First-principles data

- palladium(II) fluoride (PdF2) in P2_1/c, No. 14: r2SCAN+rVV10 electric field gradient (EFG) Vzz at fluorine nuclei -14.0 ×10²¹ V/m², ηQ(F) 0.98